Compound	Space group	Theory	ab-plane hole mass [m_0]	Hole mass parallel to the c-axis [m_0]
Cl6 Cs1 Na1 Se1	P312	r2SCAN+rVV10	22	7.7